Computed values

| Crystal | Space group | Method | Field gradient Vzz (Ga) [×10²¹ V/m²] | Field gradient's asymmetry (Ga) | Quadrupole coupling size (Ga) [MHz] | Highest NQR line (Ga) [MHz] |
|---|---|---|---|---|---|---|
| GaPd4Pt3 | C2/m, #12 | r2SCAN | 1.71 | 0.45 | 7.07 | 3.65 |